The complex formed by a B-on-Si substitution and Cu in an interstitial position (B(Si)–Cu(i)) in low quartz (silicon(IV) oxide) (total magnetization (μB): 1 for q = -1, 0 for q = -2, metastable minimum for q = -1) was studied in HISS (remark: it has rearranged away from the named sites; one charge is never the lowest (negative U); such values missed their lab check), where its emission width at 0 K (electron capture at charge -1) equals 0.55 eV and its emission width at 0 K (hole capture at charge -2) equals 0.53 eV.
An O atom (bonded to 1 H at 0.96 Å, 2 Hf at 2.21 to 2.37 Å and 1 Zr at 2.29 Å; bonded to the added H; 4.5 Å into the orthorhombic Hf0.5Zr0.5O2 from the interface) at interstitial H (charge +1; 3.9 Å into the orthorhombic Hf0.5Zr0.5O2 from the interface) in a stack of orthorhombic Hf0.5Zr0.5O2(100) on amorphous SiO2 was studied in HSE06 ΔSCF (remark: atoms' shifts narrowly missed their lab check; one small model of the interface; the alloy is an ordered stand-in), where its core-level O 1s binding-energy shift (relative to the same atom without the defect) equals 2.63 eV.
Rh migration by the interstitial mechanism in Ta (space group Im-3m) was studied in optB86b-vdW on r²SCAN geometries (remark: not checked against measurements; activation energies built on it missed their lab check), where its migration barrier (along [010]) equals 0.07 eV and its migration barrier (in all three dimensions) equals 0.07 eV.
a regular Si–Si bond with an extra S near the interface of SiO2 on Si0.75Ge0.25(001) strained to the silicon lattice (Si0.75Ge0.25 side of interface 1, d = 1.6 Å) was studied in HSE06 (remark: one site in one model; not checked against measurements), where its passivation reaction energy (negative if exothermic) exchanging atoms with orthorhombic S8 (Fermi level at mid-gap of Si0.75Ge0.25) equals -0.65 eV and its passivation reaction energy (negative if exothermic) from H2S, releasing H2 (Fermi level at mid-gap of Si0.75Ge0.25) equals -0.23 eV.